monoclinic LaBiS3 [No. 11], hole carriers
functional: HSE06 + SOC
Seebeck coefficient (1e+18 cm⁻³ doping, 900 K): 686 μV/K
Seebeck coefficient (1e+19 cm⁻³ doping, 900 K): 492 μV/K
Seebeck coefficient (1e+20 cm⁻³ doping, 900 K): 295 μV/K
Seebeck coefficient (1e+21 cm⁻³ doping, 900 K): 104 μV/K

tetragonal Sr2OTe [No. 129], hole carriers
functional: r2SCAN + SOC
Seebeck coefficient (1e+18 cm⁻³ doping, 900 K): 701 μV/K
Seebeck coefficient (1e+19 cm⁻³ doping, 900 K): 503 μV/K
Seebeck coefficient (1e+20 cm⁻³ doping, 900 K): 308 μV/K
Seebeck coefficient (1e+21 cm⁻³ doping, 900 K): 136 μV/K

cubic Cs2LiY(BH4)6 [No. 202], n-type carriers
functional: r2SCAN + SOC
Seebeck coefficient (1e+18 cm⁻³ doping, 900 K): -790 μV/K
Seebeck coefficient (1e+19 cm⁻³ doping, 900 K): -592 μV/K
Seebeck coefficient (1e+20 cm⁻³ doping, 900 K): -393 μV/K
Seebeck coefficient (1e+21 cm⁻³ doping, 900 K): -196 μV/K

rhombohedral CaHfO3 [No. 167], n-type carriers
functional: r2SCAN + SOC
Seebeck coefficient (1e+18 cm⁻³ doping, 900 K): -647 μV/K
Seebeck coefficient (1e+19 cm⁻³ doping, 900 K): -450 μV/K
Seebeck coefficient (1e+20 cm⁻³ doping, 900 K): -267 μV/K
Seebeck coefficient (1e+21 cm⁻³ doping, 900 K): -136 μV/K

monoclinic Tl2CO3 [No. 12], hole carriers
functional: HSE06 + SOC
Seebeck coefficient (1e+18 cm⁻³ doping, 900 K): 772 μV/K
Seebeck coefficient (1e+19 cm⁻³ doping, 900 K): 574 μV/K
Seebeck coefficient (1e+20 cm⁻³ doping, 900 K): 377 μV/K
Seebeck coefficient (1e+21 cm⁻³ doping, 900 K): 186 μV/K

trigonal Li2SiF6 [No. 150], n-type carriers
functional: r2SCAN + SOC
Seebeck coefficient (1e+18 cm⁻³ doping, 900 K): -586 μV/K
Seebeck coefficient (1e+19 cm⁻³ doping, 900 K): -389 μV/K
Seebeck coefficient (1e+20 cm⁻³ doping, 900 K): -200 μV/K

KPrS2 [R-3m], electrons
functional: HSE06
Seebeck coefficient (1e+18 cm⁻³ doping, 900 K): -678 μV/K
Seebeck coefficient (1e+19 cm⁻³ doping, 900 K): -480 μV/K
Seebeck coefficient (1e+20 cm⁻³ doping, 900 K): -285 μV/K
Seebeck coefficient (1e+21 cm⁻³ doping, 900 K): -116 μV/K

chalcopyrite CdGeAs2 [I-42d], holes
functional: HSE06 + SOC
Seebeck coefficient (1e+18 cm⁻³ doping, 900 K): 268 μV/K
Seebeck coefficient (1e+19 cm⁻³ doping, 900 K): 385 μV/K
Seebeck coefficient (1e+20 cm⁻³ doping, 900 K): 220 μV/K
Seebeck coefficient (1e+21 cm⁻³ doping, 900 K): 100 μV/K

C3H4KN7O [P21], electrons
functional: HSE06 + SOC
remark: The electrons are so heavy that they may hop rather than move in bands, which the calculation assumes
Seebeck coefficient (1e+18 cm⁻³ doping, 900 K): -789 μV/K
Seebeck coefficient (1e+19 cm⁻³ doping, 900 K): -590 μV/K
Seebeck coefficient (1e+20 cm⁻³ doping, 900 K): -392 μV/K
Seebeck coefficient (1e+21 cm⁻³ doping, 900 K): -193 μV/K

orthorhombic AgInZrS4 [No. 74], n-type carriers
functional: r2SCAN + SOC
remark: The undoped crystal's own electrons and holes change the coefficient by 10 μV/K or more up to 10¹⁸ per cm³ at 900 K, and the second set's often at heavier doping and lower temperature too. Those values hang on the gap, and on giving electrons and holes the same relaxation time. r2SCAN usually makes a gap too narrow. HSE06 gives these bands a gap of 1.45 eV
Seebeck coefficient (1e+18 cm⁻³ doping, 900 K): -439 μV/K
Seebeck coefficient (1e+19 cm⁻³ doping, 900 K): -370 μV/K
Seebeck coefficient (1e+20 cm⁻³ doping, 900 K): -201 μV/K
Seebeck coefficient (1e+21 cm⁻³ doping, 900 K): -111 μV/K

BaLaCuO3 [Cmcm], electrons
functional: HSE06 + SOC
Seebeck coefficient (1e+18 cm⁻³ doping, 900 K): -703 μV/K
Seebeck coefficient (1e+19 cm⁻³ doping, 900 K): -504 μV/K
Seebeck coefficient (1e+20 cm⁻³ doping, 900 K): -306 μV/K
Seebeck coefficient (1e+21 cm⁻³ doping, 900 K): -113 μV/K

monoclinic KHC3O2 [No. 14], hole carriers
functional: r2SCAN + SOC
remark: The holes are so heavy that they may hop rather than move in bands, which the calculation assumes
Seebeck coefficient (1e+18 cm⁻³ doping, 900 K): 819 μV/K
Seebeck coefficient (1e+19 cm⁻³ doping, 900 K): 621 μV/K
Seebeck coefficient (1e+20 cm⁻³ doping, 900 K): 422 μV/K
Seebeck coefficient (1e+21 cm⁻³ doping, 900 K): 217 μV/K

trigonal S [No. 154], hole carriers
functional: HSE06 + SOC
Seebeck coefficient (1e+18 cm⁻³ doping, 900 K): 764 μV/K
Seebeck coefficient (1e+19 cm⁻³ doping, 900 K): 565 μV/K
Seebeck coefficient (1e+20 cm⁻³ doping, 900 K): 368 μV/K
Seebeck coefficient (1e+21 cm⁻³ doping, 900 K): 178 μV/K

rhombohedral Ca2BiSbO6 [No. 146], n-type carriers
functional: HSE06 + SOC
Seebeck coefficient (1e+18 cm⁻³ doping, 900 K): -720 μV/K
Seebeck coefficient (1e+19 cm⁻³ doping, 900 K): -522 μV/K
Seebeck coefficient (1e+20 cm⁻³ doping, 900 K): -326 μV/K
Seebeck coefficient (1e+21 cm⁻³ doping, 900 K): -143 μV/K

monoclinic Ba4Bi3SbO12 [No. 12], n-type carriers
functional: HSE06 + SOC
Seebeck coefficient (1e+18 cm⁻³ doping, 900 K): -621 μV/K
Seebeck coefficient (1e+19 cm⁻³ doping, 900 K): -427 μV/K
Seebeck coefficient (1e+20 cm⁻³ doping, 900 K): -241 μV/K
Seebeck coefficient (1e+21 cm⁻³ doping, 900 K): -79 μV/K

fluoro-tremolite Ca2Mg5Si8O22F2, hole carriers
functional: r2SCAN + SOC
Seebeck coefficient (1e+18 cm⁻³ doping, 900 K): 776 μV/K
Seebeck coefficient (1e+19 cm⁻³ doping, 900 K): 578 μV/K
Seebeck coefficient (1e+20 cm⁻³ doping, 900 K): 380 μV/K
Seebeck coefficient (1e+21 cm⁻³ doping, 900 K): 182 μV/K

MgTiN2 [R-3m], electrons
functional: HSE06 + SOC
Seebeck coefficient (1e+18 cm⁻³ doping, 900 K): -660 μV/K
Seebeck coefficient (1e+19 cm⁻³ doping, 900 K): -466 μV/K
Seebeck coefficient (1e+20 cm⁻³ doping, 900 K): -272 μV/K
Seebeck coefficient (1e+21 cm⁻³ doping, 900 K): -108 μV/K

monoclinic ZnAu2F8 [No. 14], n-type carriers
functional: HSE06 + SOC
Seebeck coefficient (1e+18 cm⁻³ doping, 900 K): -771 μV/K
Seebeck coefficient (1e+19 cm⁻³ doping, 900 K): -573 μV/K
Seebeck coefficient (1e+20 cm⁻³ doping, 900 K): -375 μV/K
Seebeck coefficient (1e+21 cm⁻³ doping, 900 K): -177 μV/K

rhombohedral Al7S10 [No. 155], hole carriers
functional: r2SCAN + SOC
Seebeck coefficient (1e+18 cm⁻³ doping, 900 K): 772 μV/K
Seebeck coefficient (1e+19 cm⁻³ doping, 900 K): 574 μV/K
Seebeck coefficient (1e+20 cm⁻³ doping, 900 K): 375 μV/K
Seebeck coefficient (1e+21 cm⁻³ doping, 900 K): 176 μV/K

monoclinic Y5ScN6 [No. 12], hole carriers
functional: r2SCAN + SOC
remark: The undoped crystal's own electrons and holes change the coefficient by 10 μV/K or more up to 10¹⁸ per cm³ at 600 K and up to 10¹⁹ at 900 K, and the second set's often at heavier doping and lower temperature too. Those values, of which some even have their sign reversed, hang on the gap, and on giving electrons and holes the same relaxation time. r2SCAN usually makes a gap too narrow. HSE06 gives these bands a gap of 1.05 eV
Seebeck coefficient (1e+18 cm⁻³ doping, 900 K): -101 μV/K
Seebeck coefficient (1e+19 cm⁻³ doping, 900 K): 264 μV/K
Seebeck coefficient (1e+20 cm⁻³ doping, 900 K): 290 μV/K
Seebeck coefficient (1e+21 cm⁻³ doping, 900 K): 137 μV/K

rhombohedral YBiO3 [No. 161], n-type carriers
functional: r2SCAN + SOC
Seebeck coefficient (1e+18 cm⁻³ doping, 900 K): -718 μV/K
Seebeck coefficient (1e+19 cm⁻³ doping, 900 K): -520 μV/K
Seebeck coefficient (1e+20 cm⁻³ doping, 900 K): -324 μV/K
Seebeck coefficient (1e+21 cm⁻³ doping, 900 K): -140 μV/K

hexagonal RbCd(CO3)F [No. 188], n-type carriers
functional: r2SCAN + SOC
Seebeck coefficient (1e+18 cm⁻³ doping, 900 K): -563 μV/K
Seebeck coefficient (1e+19 cm⁻³ doping, 900 K): -366 μV/K
Seebeck coefficient (1e+20 cm⁻³ doping, 900 K): -181 μV/K

orthorhombic RuSbP [No. 31], n-type carriers
functional: r2SCAN + SOC
remark: The undoped crystal's own electrons and holes change the coefficient by 10 μV/K or more up to 10¹⁸ per cm³ at 300 K, up to 10²⁰ at 600 K and up to 10²⁰ at 900 K, and the second set's often at heavier doping and lower temperature too. Those values hang on the gap, and on giving electrons and holes the same relaxation time. r2SCAN usually makes a gap too narrow. HSE06 gives these bands a gap of 0.61 eV
Seebeck coefficient (1e+18 cm⁻³ doping, 900 K): -4 μV/K
Seebeck coefficient (1e+19 cm⁻³ doping, 900 K): -28 μV/K
Seebeck coefficient (1e+20 cm⁻³ doping, 900 K): -181 μV/K
Seebeck coefficient (1e+21 cm⁻³ doping, 900 K): -136 μV/K

kesterite Cu2ZnGeTe4, hole carriers
functional: HSE06 + SOC
Seebeck coefficient (1e+18 cm⁻³ doping, 900 K): 10 μV/K
Seebeck coefficient (1e+19 cm⁻³ doping, 900 K): 230 μV/K
Seebeck coefficient (1e+20 cm⁻³ doping, 900 K): 198 μV/K
Seebeck coefficient (1e+21 cm⁻³ doping, 900 K): 82 μV/K